Computed values

We ran r2SCAN on Hf4Sc2LiNaS12 [Cm, monoclinic] and found that its volume is 23.1 Å^3/atom.
We ran r2SCAN on Ce3Pd4H12 [Im-3m] (remark: the magnetic order is undecided) and found that its total magnetic moment per atom is 0.00 μB per atom.
When Y5Ge3C (11-22) [P63/mcm, hexagonal] is calculated with r2SCAN, the surface energy is 1.16 J/m².
When Sr2Si5N8 [Pmn21, orthorhombic] is calculated with r2SCAN, the static permittivity ε_s in the screened Coulomb potential of a point charge is 12.3.
Experiment gives CuTe (Pmmn) a cohesive energy of 578 kJ/mol, or 3 eV per atom (heats of formation). Experiment gives CuTe (vulcanite, Pmmn) a density of 7.1 g/cm³ (calculated from unit cell, X-ray). We ran r2SCAN+rVV10 on CuTe [P4/nmm, tetragonal] and found that its crystallographic density D_x is 7.00 g/cc, its E_compound − E_competing phases is -2 meV atom⁻¹, its cohesive energy E_c is 3.39 eV/atom and its density of states at the Fermi level is 0.51 per eV per atom.
When a H interstitial in Co2LuP2 [I4/mmm, tetragonal] is calculated with r2SCAN, the net spin moment change of the simulation cell after inserting one hydrogen atom is 0.07 μB.
When Sn5In36CuNi17Na (010) [P1, triclinic] is calculated with r2SCAN (remark: on the NaIn2Sn side of (010), C next to Ni, O to In, Na and Sn), the E_a(CO2(g) dissociative adsorption, r2SCAN) is 0.43 eV.
When ZnAg2Br2Cl2 [F-43m, cubic] is calculated with r2SCAN+U, scaled to measurement, the r2SCAN+U-derived photon energy of Mn(II) emission is 2.51 eV.
We ran r2SCAN on TcP2O6 [C2/c, monoclinic] and found that its volume is 12.9 Å^3/atom.
When NaHfPd6 [P4/mmm] is calculated with r2SCAN, the bulk modulus is 133 GPa.
We ran r2SCAN+rVV10 on GaIn3O6 [Ia-3, cubic] and found that its crystallographic density D_x is 6.97 g/cc, its E_compound − E_competing phases is 38 meV atom⁻¹ and its cohesive energy E_c is 4.74 eV/atom.
We ran r2SCAN+rVV10 on Al3MgC2N [P63/mmc, hexagonal] and found that its volume is 11.0 Å^3/atom.